PBE+rVV10L predicts that VZr [Pm-3m] (+1.2% uniaxial strain along [001]) has a net spin moment of 0.00 μB/atom.
r2SCAN predicts that CuAlCr4S8 [F-43m] (+1.5% biaxial strain in the (001) plane, other dimensions held) has a net spin moment of 0.86 μB/atom.
PBEsol predicts that HfMnGa2 [Cmmm] (on the lattice of TiMnGa2) has a net spin moment of 0.51 μB/atom.
PBE+U gives K2Co3PdO6 [C2/m] a net spin moment of 0.25 μB/atom.
In experiments on Co3Sn2S2 (shandite, R-3m), the saturation moment per atom is 0.124 μB (single crystal). PBE gives shandite Co3Sn2S2 (spins ferromagnetic) a net spin moment of 0.14 μB/atom.
r2SCAN+rVV10 gives CuMnSb [F-43m] (remark: not the ground state) a net spin moment of 1.56 μB/atom.
optB86b-vdW+U predicts that a two-dimensional crystal of vanadium(III) oxybromide has a net spin moment of 0.67 μB/atom.
LDA predicts that barium manganese arsenide [I4/mmm] (+1% biaxial strain in the (001) plane, other dimensions held) has a net spin moment of 0.00 μB/atom.